DFT results

HgCd4S2Se3 [R3m, rhombohedral], (11-20) surface, thickness t = 4.2 Å
functional: PBEsol
specific surface energy: 0.27 J/m2